DFT results

crystal & symmetry & case & theory & average P–Ga bond length over 3 bonds to the defect P [Å] \\
\hline
β-gallium sesquioxide & C2/m, No. 12 & point defect $\mathrm{P_{O}}$, O site with CN = 3, q = -1, Cs defect geometry & HSE06 at r²SCAN's lattice & 2.240 \\